Simulation summary

crystal; case; theory; remark; result
low-density a-InGaZnO4 model with ρ = 4.75 g·cm⁻³; "O atom (bonded to 2 In and 1 Zn; 2.77 Å from the defect) at an O vacancy holding two H (charge 0; as two H on metals; the missing O was bonded to 2 In and 1 Ga; nearest metals Ga at 1.7 Å, In at 2.0 Å, In at 2.4 Å, Ga at 3.3 Å and Zn at 3.8 Å)"; LAK on r2SCAN geometries; "such values missed their lab check; a learned potential made the glass"; NQCC C_Q for ¹⁷O 4.36 MHz
amorphous indium gallium zinc oxide with an atomic ratio of In:Ga:Zn = 3:1:2; "O atom (bonded to 1 In and 2 Ga; 2.71 Å from the defect) at interstitial H (charge +1; as a hydroxyl; nearest metals Zn at 2.5 Å, Ga at 2.5 Å, In at 2.6 Å, In at 2.8 Å and In at 2.9 Å)"; HSE06 on r2SCAN geometries; "such values missed their lab check; a learned potential made the glass"; NQCC C_Q for ¹⁷O 5.38 MHz
amorphous In-Ga-Zn oxide (In:Ga:Zn = 3:1:1); O atom (bonded to 3 In and 1 Ga at 2.05 to 2.55 Å), defect-free, quenched sample 2; r2SCAN; "such values missed their lab check; a learned potential made the glass"; "NQCC C_Q for ¹⁷O -1.43 MHz; electric field gradient asymmetry parameter 0.40"
a-Ga-Zn-O (cation ratio Ga:Zn = 5:1); "O atom (bonded to 3 Ga and 1 Zn; 2.62 Å from the defect) at interstitial H (charge -1; as H on metal; nearest metals Ga at 1.7 Å, Ga at 2.0 Å, Ga at 2.2 Å, Ga at 2.7 Å and Ga at 2.9 Å)"; r2SCAN; "such values missed their lab check; a learned potential made the glass; usually not the lowest form at this charge"; "NQCC C_Q for ¹⁷O -1.51 MHz; electric field gradient asymmetry parameter 0.80"
amorphous indium gallium zinc oxide with an atomic ratio of In:Ga:Zn = 10:1:1; O atom (bonded to 4 In at 2.10 to 2.35 Å), quenched structure 3, no defects; LAK on r2SCAN geometries; "such values missed their lab check; a learned potential made the glass"; NQCC C_Q for ¹⁷O -2.32 MHz
amorphous indium gallium zinc oxide with an atomic ratio of In:Ga:Zn = 4:1:1; O atom (bonded to 2 In and 2 Ga at 1.91 to 2.39 Å), quenched structure 1, no defects; r2SCAN with semicore states; "such values missed their lab check; a learned potential made the glass"; NQCC C_Q for ¹⁷O 4.50 MHz
amorphous indium gallium zinc oxide with an atomic ratio of In:Ga:Zn = 2:2:1; "O atom (bonded to 3 In and 1 Ga; 3.41 Å from the defect) at interstitial H (charge -1; as H on metal; nearest metals In at 1.9 Å, In at 1.9 Å, Zn at 3.0 Å, Ga at 3.3 Å and In at 3.4 Å)"; HSE06 on r2SCAN geometries; "such values missed their lab check; a learned potential made the glass; usually not the lowest form at this charge"; NQCC C_Q for ¹⁷O 3.96 MHz
amorphous In-Ga-Zn oxide (In:Ga:Zn = 1:2:1); "O atom (bonded to 3 Ga and 1 Zn; 2.64 Å from the defect) at an O vacancy holding one H (charge +1; as H on metal; the missing O was bonded to 3 Ga; nearest metals Ga at 1.9 Å, Ga at 2.3 Å, Ga at 2.3 Å, Zn at 2.5 Å and Ga at 3.4 Å)"; LAK on r2SCAN geometries; "such values missed their lab check; a learned potential made the glass"; NQCC C_Q for ¹⁷O 3.38 MHz
amorphous indium gallium zinc oxide with an atomic ratio of In:Ga:Zn = 1:3:6; "O atom (bonded to 1 In and 3 Zn; 2.80 Å from the defect) at interstitial H (charge -1; as a hydroxyl; nearest metals Zn at 2.5 Å, Zn at 2.5 Å, Zn at 2.6 Å, Zn at 2.8 Å and Zn at 3.0 Å)"; LAK on r2SCAN geometries; "such values missed their lab check; a learned potential made the glass; it may ionize in a larger cell; metals trap two of the electrons, and in HSE06 such forms are almost never as stable as charge +1; the sign means little, as η is near 1"; NQCC C_Q for ¹⁷O -1.78 MHz
amorphous In-Ga-Zn oxide (In:Ga:Zn = 1:1:2); O atom (bonded to 2 In and 1 Zn at 1.90 to 2.15 Å), defect-free, quenched sample 3; LAK on r2SCAN geometries; "such values missed their lab check; a learned potential made the glass"; NQCC C_Q for ¹⁷O 4.37 MHz
amorphous In-Zn oxide (In:Zn = 1:3); "O atom (bonded to 4 Zn; 3.54 Å from the defect) at an O vacancy (charge 0; the missing O was bonded to 1 In and 3 Zn; nearest metals Zn at 1.8 Å, Zn at 1.8 Å, Zn at 1.8 Å, In at 2.2 Å and Zn at 3.1 Å)"; LAK on r2SCAN geometries; "such values missed their lab check; a learned potential made the glass; includes a lasting rearrangement of the glass"; NQCC C_Q for ¹⁷O 2.03 MHz
amorphous indium gallium zinc oxide with an atomic ratio of In:Ga:Zn = 1:1:4; O atom (bonded to 1 In and 3 Zn at 1.93 to 2.16 Å), quenched structure 2, no defects; LAK on r2SCAN geometries; "such values missed their lab check; a learned potential made the glass"; NQCC C_Q for ¹⁷O -1.93 MHz
amorphous In-Ga-Zn oxide (In:Ga:Zn = 2:1:2); "O atom (bonded to 2 In and 1 Zn; 3.57 Å from the defect) at an O vacancy holding one H (charge +1; as H on metal; the missing O was bonded to 3 In and 1 Zn; nearest metals Zn at 1.8 Å, In at 2.2 Å, In at 2.4 Å, In at 2.6 Å and In at 3.2 Å)"; r2SCAN; "such values missed their lab check; a learned potential made the glass"; "NQCC C_Q for ¹⁷O 5.57 MHz; electric field gradient asymmetry parameter 0.42"
amorphous In-Zn oxide (In:Zn = 1:5); O atom (bonded to 1 In and 3 Zn at 1.96 to 2.13 Å) (the higher in coupling of 2 such), defect-free, quenched sample 2; r2SCAN with semicore states; "such values missed their lab check; a learned potential made the glass"; NQCC C_Q for ¹⁷O 1.83 MHz
a-In2O3; "O atom (bonded to 3 In; to 4 In without the defect; 3.21 Å from the defect) at an O vacancy (charge +2; the missing O was bonded to 4 In; nearest metals In at 2.2 Å, In at 2.5 Å, In at 2.9 Å, In at 3.0 Å and In at 3.6 Å)"; LAK on r2SCAN geometries; "such values missed their lab check; a learned potential made the glass"; NQCC C_Q for ¹⁷O 3.14 MHz
amorphous indium gallium zinc oxide with an atomic ratio of In:Ga:Zn = 2:1:1; "O atom (bonded to 2 In and 2 Zn; to 2 In and 1 Zn without the defect; 3.32 Å from the defect) at interstitial H (charge -1; as a hydroxyl; nearest metals In at 2.5 Å, In at 2.7 Å, Zn at 2.8 Å, Zn at 2.8 Å and In at 2.9 Å)"; HSE06 on r2SCAN geometries; "such values missed their lab check; a learned potential made the glass; the structure isn't a minimum in HSE06; metals trap two of the electrons, and in HSE06 such forms are almost never as stable as charge +1; includes a lasting rearrangement of the glass"; NQCC C_Q for ¹⁷O -1.78 MHz
a-In-Ga-O (cation ratio In:Ga = 1:2); "O atom (bonded to 1 In and 2 Ga; 3.24 Å from the defect) at interstitial H (charge +1; as a hydroxyl; nearest metals Ga at 2.5 Å, Ga at 2.5 Å, Ga at 2.7 Å, Ga at 3.3 Å and Ga at 3.5 Å)"; LAK on r2SCAN geometries; "such values missed their lab check; a learned potential made the glass"; NQCC C_Q for ¹⁷O 4.88 MHz
amorphous indium gallium zinc oxide with an atomic ratio of In:Ga:Zn = 1:3:2; O atom (bonded to 1 In, 1 Ga and 1 Zn at 1.85 to 2.17 Å), quenched structure 7, no defects; r2SCAN; "such values missed their lab check; a learned potential made the glass"; "NQCC C_Q for ¹⁷O 3.38 MHz; electric field gradient asymmetry parameter 0.35"
amorphous indium gallium zinc oxide with an atomic ratio of In:Ga:Zn = 5:1:6; "O atom (bonded to 2 In and 1 Zn; 2.61 Å from the defect) at an O vacancy holding two H (charge 0; as two H on metals; the missing O was bonded to 3 In; nearest metals In at 2.0 Å, In at 2.4 Å, In at 2.5 Å, In at 2.6 Å and In at 3.1 Å)"; r2SCAN; "such values missed their lab check; a learned potential made the glass; includes a lasting rearrangement of the glass"; "NQCC C_Q for ¹⁷O 5.06 MHz; electric field gradient asymmetry parameter 0.72"
amorphous Ga-Zn oxide (Ga:Zn = 2:1); "O atom (bonded to 3 Ga; 2.68 Å from the defect) at an O vacancy holding one H (charge -1; as H on metal; the missing O was bonded to 3 Ga; nearest metals Ga at 1.4 Å, Ga at 1.6 Å, Ga at 2.2 Å, Ga at 3.4 Å and Zn at 3.4 Å)"; LAK on r2SCAN geometries; "such values missed their lab check; a learned potential made the glass; metals trap two of the electrons, and in HSE06 such forms are almost never as stable as charge +1"; NQCC C_Q for ¹⁷O 5.50 MHz
amorphous indium gallium zinc oxide with an atomic ratio of In:Ga:Zn = 5:1:3; "O atom (bonded to 3 In; 3.25 Å from the defect) at an O vacancy (charge 0; the missing O was bonded to 4 In; nearest metals In at 1.8 Å, In at 2.2 Å, In at 2.3 Å, In at 2.5 Å and In at 3.7 Å)"; LAK on r2SCAN geometries; "such values missed their lab check; a learned potential made the glass"; NQCC C_Q for ¹⁷O 4.10 MHz
a-Ga2O3; "O atom (bonded to 3 Ga; 3.78 Å from the defect) at interstitial H (charge +1; as a hydroxyl; nearest metals Ga at 2.4 Å, Ga at 2.5 Å, Ga at 3.0 Å, Ga at 3.3 Å and Ga at 3.4 Å)"; HSE06 on r2SCAN geometries; "such values missed their lab check; a learned potential made the glass"; NQCC C_Q for ¹⁷O 4.69 MHz
amorphous indium gallium zinc oxide with an atomic ratio of In:Ga:Zn = 2:3:1; "O atom (bonded to 1 In, 1 Ga and 2 Zn; 3.56 Å from the defect) at interstitial H (charge +1; as a hydroxyl; nearest metals Ga at 2.4 Å, Zn at 2.8 Å, In at 2.8 Å, In at 3.4 Å and In at 3.5 Å)"; LAK on r2SCAN geometries; "such values missed their lab check; a learned potential made the glass"; NQCC C_Q for ¹⁷O -4.00 MHz